DFT results

[DFT-r2SCAN] La3Rh6Sb2 in Im-3m, 121Sb Mössbauer spectrum: isomer shift against InSb (Sb) = 1.56 mm/s, quadrupole coupling (Sb) = 11.05 mm/s, field gradient Vzz (Sb) = -25.2 ×10²¹ V/m², field gradient's asymmetry (Sb) = 0.00
[DFT-r2SCAN] TmAuIn in P-62m: colour CIELAB (L*) = 80, colour CIELAB (a*) = -3, colour CIELAB (b*) = 10, colour CIELAB (C*) = 10
[DFT-r2SCAN] TaRuAu in I4mm: interband ε2 (3 eV) = 28, interband ε2 (5 eV) = 11
[DFT-r2SCAN] antiperovskite Y3InC: interband ε2 (3 eV) = 16, interband ε2 (5 eV) = 7.2
[DFT-r2SCAN] Sc2Zr2BiSb in I4mm (remark: metallic, and in good metals electrons carry most of the heat): bulk over shear modulus = 2.16, longitudinal sound speed = 4.35 km/s, transverse sound speed = 2.33 km/s, mean sound speed = 2.60 km/s, Debye temperature = 270 K, minimum lattice thermal conductivity = 0.61 W/(m K)
[r2SCAN+U+rVV10] K6NiBr8 in Fm-3m: volume = 35.4 Å³ per atom
[DFT-r2SCAN] YSc3Fe in Pm-3m: unscreened plasma energy of free electrons = 3.38 eV, lowest plasmon = 12.46 eV, sunlight absorbed by an opaque piece = 46 %, daylight through a 10 nm film = 24 %, mean interband ε2 from 800 to 2500 nm = 23
[r2SCAN+U] Ca2CrZrO6 in P2_1/c: quadrupole coupling size (Cr) = 31.4 MHz, highest NQR line (Cr) = 15.7 MHz, field gradient Vzz (Zr) = -4.70 ×10²¹ V/m², field gradient's asymmetry (Zr) = 0.60, quadrupole coupling size (Zr) = 20.0 MHz, highest NQR line (Zr) = 5.65 MHz
[DFT-r2SCAN] BaPt2Zn3 in Cmcm: field gradient Vzz (Ba) = -12.0 ×10²¹ V/m², field gradient's asymmetry (Ba) = 0.21, quadrupole coupling size (Ba) = 68.4 MHz, highest NQR line (Ba) = 34.5 MHz
[DFT-r2SCAN] Mg2TiSn in P4/mmm: field gradient Vzz (Mg) = -1.07 ×10²¹ V/m², field gradient's asymmetry (Mg) = 0.76, quadrupole coupling size (Mg) = 5.16 MHz, highest NQR line (Mg) = 1.42 MHz, field gradient Vzz (Ti) = -2.92 ×10²¹ V/m², field gradient's asymmetry (Ti) = 0.01
[r2SCAN+U shifted to the HSE06 gap] Na2ScMoO4 in P2/m: onset of direct absorption at 1 per μm = 3.40 eV, calculated onset above band gap = 0.14 eV, onset of direct absorption at 10 per μm = 3.64 eV, direct absorption at 589 nm = 0.00 per μm, efficiency of an ideal solar cell 0.5 μm thick by direct absorption = 1.7 %
[DFT-r2SCAN] Sc3InO in Pm-3m: states at the Fermi level per eV per atom of its element (Sc 3d) = 0.99, states at the Fermi level per eV per atom of its element (In 5s) = 0.00, states at the Fermi level per eV per atom of its element (In 5p) = 0.020, states at the Fermi level per eV per atom of its element (O 2p) = 0.046
[r2SCAN+U] La2CoRuO8 in P-1: electron density of states mass = 1.8 m_e, effective density of conduction states at 300 K = 5.9e+19 per cm³, distance to the next conduction band of its spin = 0.25 eV, hole mass = 3.3 m_e, hole density of states mass = 5.1 m_e, effective density of valence states at 300 K = 2.9e+20 per cm³
[DFT-r2SCAN] Sr2LaPt4Sn3 in P-4m2: absorption of a small sphere in water (400 to 700 nm) = 23 μm²/μm³, absorption of a small sphere in water (700 to 1350 nm) = 7.4 μm²/μm³
[DFT-r2SCAN] NiPt2 in I4_1/amd: net magnetic moment = 0.53 μB per atom
[DFT-r2SCAN] Ca2LaSbO6 in P2_1/c: electrons per atom (filled shells, Sb 5p) = 1.1, band centre from the valence band top (filled shells, Sb 5p) = -3.94 eV, electrons per atom (filled shells, O 2p) = 5.1, band centre from the valence band top (filled shells, O 2p) = -1.70 eV
[r2SCAN+rVV10 shifted to the HSE06 gap] Li2OsBr6 in P-31m: refractive index at long wavelengths = 2.26, electronic permittivity = 5.11, refractive index at 589 nm = 2.25, birefringence at long wavelengths = 0.111, birefringence at 589 nm = 0.315, onset of direct absorption at 1 per μm = 1.39 eV
[DFT-r2SCAN] Mg2Ir2Zn in P4/mbm: sizes of spin moments (with spin-orbit coupling, Ir) = 0.22 μB, net spin moment (with spin-orbit coupling) = 0.48 μB per formula unit
[DFT-r2SCAN] Zr5Cr in P4/mmm: nearest neighbours (Zr–Cr) = 2.96 Å, nearest neighbours (Zr–Zr) = 3.12 Å
[r2SCAN+U] NiRhF6 in R-3: elastic constant (C15) = -2.0 GPa
[DFT-r2SCAN] Ca2Ni6GeC in R-3m (remark: metallic, and in good metals electrons carry most of the heat): bulk over shear modulus = 2.34, longitudinal sound speed = 5.79 km/s, transverse sound speed = 3.02 km/s, mean sound speed = 3.38 km/s, Debye temperature = 419 K, minimum lattice thermal conductivity = 1.1 W/(m K)
[r2SCAN+rVV10] Na4NdSm3Se8 in R-3m: energy above hull = 1 meV/atom, density = 5.20 g/cm³
[DFT-r2SCAN] Y8P3NS3 in R-3m: colour CIELAB (L*) = 50, colour CIELAB (a*) = 14, colour CIELAB (b*) = -11, colour CIELAB (C*) = 18
[r2SCAN+rVV10] RbSiSe3 in P-1: nearest neighbours (Si–Se) = 2.20 Å, nearest neighbours (Rb–Se) = 3.42 Å
[DFT-r2SCAN] CaLaPt2In4 in Amm2: interband ε2 (0.5 eV) = 55, interband ε2 (0.75 eV) = 41, interband ε2 (1 eV) = 27, interband ε2 (1.25 eV) = 22, interband ε2 (1.5 eV) = 22, interband ε2 (2 eV) = 19
[r2SCAN + spin-orbit coupling] KCdAsCl6 in P312: valence spin splitting = 0.00 meV, conduction spin splitting = 170 meV
[DFT-r2SCAN] ZrFe2P2 in P-3m1: resistivity times mean free path along worst axis = 19.9 ×10⁻¹⁶ Ω m²
[DFT-r2SCAN] LaRhIr2 in R-3m: interband ε2 (3 eV) = 17, interband ε2 (5 eV) = 8.6
[DFT-HSE06] Ba6HfO8 in Fm-3m: calculated least direct gap = 3.81 eV, calculated band gap with spin-orbit coupling = 3.74 eV, calculated least direct gap with spin-orbit coupling = 3.74 eV
[r2SCAN+U+rVV10] CuMnBr4 in P2: magnetisation = 0.31 T, spin polarisation at Fermi level = 100 %
[DFT-r2SCAN] CrCoGe in P6_3/mmc: plasma frequency = 4.39 eV, rms Fermi velocity = 3.48 ×10⁵ m/s, resistivity times mean free path = 10.6 ×10⁻¹⁶ Ω m², lowest plasma frequency = 4.09 eV, highest plasma frequency = 4.53 eV, resistivity times mean free path along best axis = 10.3 ×10⁻¹⁶ Ω m²
[r2SCAN+rVV10] Ba3AsS in P21/m: shear modulus = 15.4 GPa, Young's modulus = 39.6 GPa, Poisson ratio = 0.28, density = 4.42 g/cm³, hydrostatic bulk modulus = 30.4 GPa, universal anisotropy index = 1.4